Calculated properties

At the r²SCAN level, InGaAl2Sb2As2 [Cm] shows a computed band gap of 0.6 eV. At the HSE level, La₂AlTe (lanthanum aluminum telluride) [Cmcm, no. 63] shows a computed band gap of 0.0 eV.